First-principles data

Task: estimate the r2SCAN+SOC result for monoclinic HfZrW₂C₄ in P2/m.
Answer: computed bandgap 0.00 eV

Q: What does GGA-PBEsol give for Cu3Au-type Pt₃In (-0.8% uniaxial strain parallel to [110])?
A: The computed bandgap is 0.00 eV.
Measurements on unstrained Pt3In (Cu3Au type, Pm-3m) find a band gap of 0 eV (a metal, no gap).

Q: What does HSE give for monoclinic InScGe₂O₇ in C2 (ordered C2 structure with 100% unlike-atom pairs)?
A: The computed bandgap is 4.83 eV.

Task: estimate the HSE result for tetragonal NpCuSbO in P4/nmm (+3.6% [110]/[001] shear strain).
Answer: computed bandgap 0.00 eV